Task: estimate the r²SCAN+rVV10+SOC result for Hf₃Ti₅C₂N₄ [P1, #1] (remark: doubtful: it includes the strain energy of another functional's geometry).
Answer: Hf₄CN₂–Ti₄CN₂ mixing energy (P1 endmembers as reference) 25.07 meV per atom